First-principles data

r2SCAN+rVV10 gives P42/nmc tetragonal ZrO₂ containing 3.12% calcium and 3.12% tungsten on the metal sites (relaxed lattice parameters and positions (zero stress), one Zr₃₀CaWO₆₄ SQS, no configurational averaging) an average QTAIM atomic charge of Ca of 1.59 e, an average QTAIM atomic charge of Zr of 2.70 e, an average QTAIM atomic charge of W of 3.08 e and an average QTAIM atomic charge of O of -1.34 e.